Simulation summary

[rMS-RPBEl] orthorhombic NbVC2 (Pmmm), 3 + 3 superlattice: density of states N(E) averaged over approximately EF ± 0.4 eV = 0.485 states/eV per atom
[HSE06] orthorhombic Zr2TeSe (Pmc21), 1 + 1 superlattice: density of states N(E) averaged over approximately EF ± 0.4 eV = 0.291 states/eV per atom
[PET-OMAD-S (machine-learned potential)] HfZrGe2Se8 (I-4): elastic tensor component C44 = 24.07 GPa, Γ-point frequency of the computational cell's topmost phonon branch = 251.1 cm-1, Voigt-Reuss-Hill Poisson ratio ν_VRH = 0.338, isotropic aggregate VP = 4.292 km s⁻¹, isotropic aggregate VS = 2.122 km s⁻¹, Debye temperature from elastic constants = 252.0 K
[PET-OMat-S (machine-learned potential)] tetragonal Hf2RhAu3 (P4mm): formation energy per atom = -0.70 eV per atom
[WC] La2CoNi (P-3m1), 1 + 1 superlattice: calculated energy gap = 0.00 eV
[rSCAN] RhIn2 (P4/mmm): density of states N(E) averaged over approximately EF ± 0.4 eV = 0.468 states/eV per atom
[r2SCAN] trigonal SnPbMg2Se2Te2 (P3m1), 1 + 1 superlattice: formation energy per atom = -0.79 eV per atom
[r2SCAN+D3(BJ)] Po2Bi2S, sheet, two layers, turned 180°, Po over Po: IP = 4.96 eV
[PBEsol] monoclinic Ti2NbMo3 (C2/m): density of states N(E) averaged over approximately EF ± 0.4 eV = 1.118 states/eV per atom
[HSE06] monoclinic Mg3Cd3Se2Te4 (Cm): ρ_calc = 4.676 g cm⁻³, mean nearest-neighbour distance = 2.711 Å, cell parameter a = 19.41 Å, cell length b = 4.509 Å, c-axis length = 9.000 Å, interaxial angle β in the conventional cell = 103.4 °
[MACE-MPA-0 (machine-learned potential)] orthorhombic Nb2Pd3Pt3 (Pmmm), 1 + 1 superlattice: formation energy per atom = -0.56 eV per atom
[r2SCAN] tetragonal Na2SrCaSb2 (P-4m2), 1 + 1 superlattice: cell volume per atom = 35.2 Å^3/atom
[v2-sregTM] tetragonal Zn2SeS (P4/nmm), 4 + 4 superlattice: density of states N(E) averaged over approximately EF ± 0.4 eV = 0.218 states/eV per atom
[r2SCAN] monoclinic Nb4Se3S3 (Pm), 1 + 1 superlattice: formation energy per atom = -1.13 eV per atom
[SevenNet-0 (machine-learned potential)] rhombohedral Pb2SeS (R-3m), 1 + 1 superlattice: Voigt–Reuss–Hill shear modulus = 21.04 GPa, VRH Young's modulus = 54.72 GPa, Voigt-Reuss-Hill Poisson ratio ν_VRH = 0.300, isotropic aggregate VP = 3.107 km s⁻¹, isotropic aggregate VS = 1.660 km s⁻¹, Debye temperature from elastic constants = 180.6 K
[RPA@r2SCAN] rhombohedral RbCN (R3m): formation energy per atom = -0.41 eV per atom; vs measured: RbCN (Fm-3m): formation enthalpy -117 kJ/mol (298.15 K)
[LDA] Zn2InGaP2O2 (Pm), 1 + 1 superlattice: density of states N(E) averaged over approximately EF ± 0.4 eV = 0.110 states/eV per atom
[sX-LDA] Pb2Bi2S5, two-dimensional structure: calculated minimum direct band gap = 1.162 eV
[LDA] Sc2Ir4SnGe (P4/nmm), 2 + 2 superlattice (remark: doubtful: the k-mesh, or the interpolation on it, may be too coarse): density of states N(E) averaged over approximately EF ± 0.4 eV = 0.201 states/eV per atom
[HSE06] monoclinic Cs2NiRhS4 (P2/m), 1 + 1 superlattice: total magnetic moment per atom = 0.12 μB/atom
[r2SCAN] MnFeCoGa (I-4m2), 3 + 3 superlattice: ρ_calc = 8.005 g cm⁻³, mean nearest-neighbour distance = 2.516 Å, cell parameter a = 4.207 Å, c-axis length = 16.84 Å, average bond length from Mn to its 8 closest atoms = 2.553 Å, average bond length from Fe to its 8 closest atoms = 2.505 Å
[LDA (VWN)] cubic WFeCo4 (F-43m): density of states N(E) averaged over approximately EF ± 0.4 eV = 1.373 states/eV per atom, spin polarization ratio near the Fermi energy = -44.46 %, maximum atom-resolved spin moment = 2.347 μB
[PBEsol] CaYPd4Si2P2 (P4mm), 1 + 1 superlattice: formation energy per atom = -0.99 eV per atom
[vdW-DF3-opt1] hexagonal V4C2SnGe (P-6m2), 1 + 1 superlattice: density of states N(E) averaged over approximately EF ± 0.4 eV = 0.725 states/eV per atom